{"formula": "interface of AgNbO3 with SrTi0.25Hf0.75O3, pseudomorphic on SrTi0.25Hf0.75O3(001)", "xc": "a dielectric-dependent hybrid + spin-orbit coupling", "remark": "this method failed a lab check: barrier for electrons", "conduction band discontinuity ΔEc (positive if higher in SrTi0.25Hf0.75O3) [eV]": 1.554}
{"formula": "In0.6875Al0.3125As0.9375P0.0625/In0.5Ga0.5As0.6875Sb0.3125 on InP(110)", "xc": "HSE06 + spin-orbit coupling", "conduction band discontinuity ΔEc (positive if higher in In0.5Ga0.5As0.6875Sb0.3125) [eV]": -0.158, "valence band discontinuity ΔEv (positive if higher in In0.6875Al0.3125As0.9375P0.0625) [eV]": -0.558, "computed Eg(In0.6875Al0.3125As0.9375P0.0625) [eV]": 1.083, "computed Eg(In0.5Ga0.5As0.6875Sb0.3125) [eV]": 0.367}
{"formula": "interface of In0.5Al0.5As0.9375Sb0.0625 with In0.4375Ga0.5625As0.9375Sb0.0625, pseudomorphic on In0.625Ga0.375As(001)", "xc": "HSE06 + spin-orbit coupling", "conduction band discontinuity ΔEc (positive if higher in In0.4375Ga0.5625As0.9375Sb0.0625) [eV]": -0.485, "valence band discontinuity ΔEv (positive if higher in In0.5Al0.5As0.9375Sb0.0625) [eV]": -0.277, "computed Eg(In0.5Al0.5As0.9375Sb0.0625) [eV]": 1.229, "computed Eg(In0.4375Ga0.5625As0.9375Sb0.0625) [eV]": 0.467}
{"formula": "interface of Mg0.25Zn0.75Te with InAs, pseudomorphic on InAs(110)", "xc": "HSE06 + spin-orbit coupling", "remark": "this method failed a lab check: barrier for electrons", "conduction band discontinuity ΔEc (positive if higher in InAs) [eV]": -1.610}
{"formula": "interface of InP0.5625As0.4375 with In0.9375Al0.0625As0.875P0.125, pseudomorphic on InAs(001)", "xc": "HSE06 + spin-orbit coupling", "conduction band discontinuity ΔEc (positive if higher in In0.9375Al0.0625As0.875P0.125) [eV]": -0.119, "valence band discontinuity ΔEv (positive if higher in InP0.5625As0.4375) [eV]": -0.090, "computed Eg(InAs0.4375P0.5625) [eV]": 0.687, "computed Eg(In0.9375Al0.0625As0.875P0.125) [eV]": 0.477}
{"formula": "interface of AlSb0.5As0.5 with In0.1875Ga0.8125As0.5Sb0.5, pseudomorphic on InP(110)", "xc": "HSE06 + spin-orbit coupling", "conduction band discontinuity ΔEc (positive if higher in In0.1875Ga0.8125As0.5Sb0.5) [eV]": -0.395, "valence band discontinuity ΔEv (positive if higher in AlSb0.5As0.5) [eV]": -0.516, "computed Eg(AlAs0.5Sb0.5) [eV]": 1.520, "computed Eg(In0.1875Ga0.8125As0.5Sb0.5) [eV]": 0.609}
{"formula": "LaScO3/Ca0.5Pb0.5TiO3 on SrSn0.25Ti0.75O3(001)", "xc": "a dielectric-dependent hybrid + spin-orbit coupling", "remark": "this method failed a lab check: barrier for electrons", "conduction band discontinuity ΔEc (positive if higher in Ca0.5Pb0.5TiO3) [eV]": -2.570}
{"formula": "interface of β-Al1.25In0.25Ga0.5O3 with β-Ga1.75In0.25O3, pseudomorphic on β-Ga2O3(010)", "xc": "a dielectric-dependent hybrid + spin-orbit coupling", "conduction band discontinuity ΔEc (positive if higher in β-Ga1.75In0.25O3) [eV]": -0.971, "computed Eg(β-Al1.25In0.25Ga0.5O3) [eV]": 5.919, "computed Eg(β-Ga1.75In0.25O3) [eV]": 4.846}
{"formula": "interface of ZnSe0.9375S0.0625 with ZnTe0.375S0.625, pseudomorphic on ZnTe0.375S0.625(001)", "xc": "HSE06 + spin-orbit coupling", "conduction band discontinuity ΔEc (positive if higher in ZnTe0.375S0.625) [eV]": 0.134, "valence band discontinuity ΔEv (positive if higher in ZnSe0.9375S0.0625) [eV]": -0.456, "computed Eg(ZnS0.0625Se0.9375) [eV]": 2.353, "computed Eg(ZnS0.625Te0.375) [eV]": 2.031}
{"formula": "interface of β-Al1.25In0.5Ga0.25O3 with β-Ga1.5Al0.5O3, pseudomorphic on β-Ga2O3(001)", "xc": "a dielectric-dependent hybrid + spin-orbit coupling", "conduction band discontinuity ΔEc (positive if higher in β-Ga1.5Al0.5O3) [eV]": -0.094, "computed Eg(β-Al1.25In0.5Ga0.25O3) [eV]": 5.597, "computed Eg(β-Ga1.5Al0.5O3) [eV]": 5.391}
{"formula": "interface of Sn0.125Ge0.875 with Ga0.6875In0.3125P, pseudomorphic on GaAs(110)", "xc": "HSE06 + spin-orbit coupling", "remark": "this method failed a lab check: barrier for electrons", "conduction band discontinuity ΔEc (positive if higher in Ga0.6875In0.3125P) [eV]": 0.438}
{"formula": "interface of GaSb with Al0.1875In0.8125As, pseudomorphic on AlP0.25Sb0.75(001)", "xc": "HSE06 + spin-orbit coupling", "conduction band discontinuity ΔEc (positive if higher in Al0.1875In0.8125As) [eV]": -0.774, "valence band discontinuity ΔEv (positive if higher in GaSb) [eV]": 0.812, "computed Eg(GaSb) [eV]": 0.684, "computed Eg(In0.8125Al0.1875As) [eV]": 0.722}
{"formula": "interface of Ge0.875Si0.125 with Ge0.75Si0.25, pseudomorphic on Ge0.75Si0.25(110)", "xc": "HSE06 + spin-orbit coupling", "conduction band discontinuity ΔEc (positive if higher in Ge0.75Si0.25) [eV]": -0.014, "valence band discontinuity ΔEv (positive if higher in Ge0.875Si0.125) [eV]": 0.130, "computed Eg(Si0.125Ge0.875) [eV]": 0.826, "computed Eg(Si0.25Ge0.75) [eV]": 0.943}
{"formula": "interface of Ba0.5Pb0.5Hf0.75Sn0.25O3 with SrHfO3, pseudomorphic on BaSnO3(001)", "xc": "a dielectric-dependent hybrid + spin-orbit coupling", "remark": "this method failed a lab check: barrier for electrons", "conduction band discontinuity ΔEc (positive if higher in SrHfO3) [eV]": 1.300}
{"formula": "Ba0.5Sr0.5ZrO3/La0.5Y0.5ScO3 on PrScO3(001)", "xc": "a dielectric-dependent hybrid + spin-orbit coupling", "remark": "this method failed a lab check: barrier for electrons", "conduction band discontinuity ΔEc (positive if higher in La0.5Y0.5ScO3) [eV]": 1.174}
{"formula": "interface of Ga0.5625In0.4375As with In0.5625Ga0.4375As0.9375P0.0625, pseudomorphic on InP(001)", "xc": "HSE06 + spin-orbit coupling", "conduction band discontinuity ΔEc (positive if higher in In0.5625Ga0.4375As0.9375P0.0625) [eV]": -0.011, "valence band discontinuity ΔEv (positive if higher in Ga0.5625In0.4375As) [eV]": 0.043, "computed Eg(In0.4375Ga0.5625As) [eV]": 0.627, "computed Eg(In0.5625Ga0.4375As0.9375P0.0625) [eV]": 0.659}